First-principles data

Calculations on Ba2MnCrO6 in R-3m with r2SCAN yield a density of 6.27 g/cm³, an energy above competing phases of 49 meV/atom, a cohesive energy of 5.39 eV/atom and a states at Fermi level of 0.26 per eV per atom.
With r²SCAN+U+rVV10, we obtain for KMnCl3 in Pnma a density of 2.74 g/cm³ and an energy above competing phases of 7 meV/atom. In the lab, KMnCl3 (tetragonal perovskite) shows a density of 2.67 g/cm³ (flotation in toluene).